Calculated properties

H_{i}–F_{i} in α-gallium(III) nitride (most favourable atomic arrangement for each defect charge) was studied in DD-r²SCAN (remark: not checked against measurements), where its minimum principal component of the elastic dipole tensor for q = 0 (positive = expansive) equals 11.1 eV, its P_2 (q = 0), elastic dipole tensor eigenvalue with P_1 ≤ P_2 ≤ P_3 (positive for expansion) equals 12.0 eV and its elastic dipole tensor, max. principal value (q = 0, > 0 for expansion) equals 24.9 eV.
EtOH adsorbed on bare monoclinic ZrO2(-111) (non-dissociative adsorption, θ = 0.75 nm⁻²) was studied in r²SCAN+rVV10, where its net charge of the adsorbed species by Bader partitioning equals 0.00 e and its vacuum level shift upon adsorption equals -0.44 eV.
the reaction Al(C2H5)3Cl* + TiCpCl2* → Ti(C2H5)CpCl2* + Al(C2H5)2Cl* on Al-terminated γ-TiAl(110) was studied in harmonic transition-state theory on r²SCAN+rVV10//rev-vdW-DF2 (remark: the same calculation in rev-vdW-DF2 missed its lab check on barriers; a lower path, on which other bonds change too, may exist; only an estimate, as no saddle converged; the slab's lower magnetic state isn't used; further bonds break past the saddle), where its log10 of the backward rate constant in site⁻¹ s⁻¹ at 300 °C and unit coverages equals -0.8.
Within LAK on r²SCAN geometries, a Ga atom (bonded to 4 O; 3.39 Å from the defect) at interstitial H (charge +1; as a hydroxyl; nearest metals Ga at 2.4 Å, Ga at 2.6 Å, Ga at 2.6 Å, Ga at 3.1 Å and Ga at 3.4 Å) in amorphous Ga2O3 (remark: such values missed their lab check; a learned potential made the glass; includes a lasting rearrangement of the glass) is found to have a ⁷¹Ga quadrupole coupling C_Q (eQV_zz/h) of 27.3 MHz.